Computed values

Calculations on an O atom (bonded to 2 In and 1 Zn at 1.94 to 2.08 Å) in amorphous InGaZnO4 of low density (5.24 g/cm³) (defect-free, quenched sample 7) with LAK on r2SCAN geometries (remark: such values missed their lab check; a learned potential made the glass) yield a nuclear quadrupole coupling constant C_Q of ¹⁷O of 4.70 MHz.